compound; symmetry; functional; result
CuRh8Y3; R3m, rhombohedral; r2SCAN meta-GGA; "hyperbolic bandwidth 0.00 eV; mean ε2 over 800–2500 nm (interband only, no Drude term) 59"
SiO2; P21/c, monoclinic; r2SCAN meta-GGA; "average QTAIM atomic volume of Si 2.7 Å^3; average QTAIM atomic volume of O 18.5 Å^3"
Ni2Fe; Pnma, orthorhombic; r2SCAN meta-GGA; "number of electrons in occupied 3d states per Fe atom 6.6; Fe 3d-band center vs. EF (occupied states) -3.58 eV; number of electrons in occupied 3d states per Ni atom 8.8; Ni 3d-band center vs. EF (occupied states) -2.49 eV"
HfTe2; P63mc; r²SCAN+rVV10; B0 27 GPa
Rh2Sr3P; R-3c, rhombohedral; r2SCAN meta-GGA; "plasma energy 3.91 eV; vF,rms 5.81 ×10⁵ m/s; electrical resistivity times electron MFP 19.7 ×10⁻¹⁶ Ω m²; minimum unscreened plasma frequency 1.33 eV; ħω_p (max) 6.50 eV; best-axis ρλ 7.36 ×10⁻¹⁶ Ω m²"
RbLiCrO4; P31c; r2SCAN meta-GGA; "rate of change of the band gap with pressure 8.4 meV/GPa; theoretical hydrostatic deformation potential of the gap (dE_g/dlnV) -0.27 eV; theoretical V(∂Eg^dir/∂V) -0.19 eV; bulk modulus (K) 32.2 GPa"
Al9Co2Sr; P6/mmm, hexagonal; r2SCAN meta-GGA; "imaginary part of the dielectric constant due to interband transitions at 0.5 eV 4.5; imaginary part of the dielectric constant due to interband transitions at 0.75 eV 7.2; imaginary part of the dielectric constant due to interband transitions at 1 eV 18; imaginary part of the dielectric constant due to interband transitions at 1.25 eV 23; imaginary part of the dielectric constant due to interband transitions at 1.5 eV 24; imaginary part of the dielectric constant due to interband transitions at 2 eV 34"
Sn3Pd12As; P4/mmm, tetragonal; r2SCAN meta-GGA; "number of electrons in occupied 4s states per As atom 1.7; As 4s-band center vs. EF (occupied states) -11.50 eV; number of electrons in occupied 4p states per As atom 3.2; As 4p-band center vs. EF (occupied states) -5.03 eV"